Simulation summary

Within HSE06 on r2SCAN geometries, I-doped CdTe (F-43m, 9.0×10²⁰ cm⁻³, 6.25% of Te sites substituted) (periodic array of neutral dopants, at the undoped r2SCAN+rVV10 lattice, no spin-orbit coupling) (remark: this method missed its lab check; the sampled k-points may miss some valleys) is found to have a rise of the absorption edge (undoped host with as many electrons in jellium) of 1.288 eV, an optical effective mass (undoped host with as many electrons in jellium) of 0.354 m_e and a unscreened plasma energy (undoped host with as many electrons in jellium) of 1.88 eV.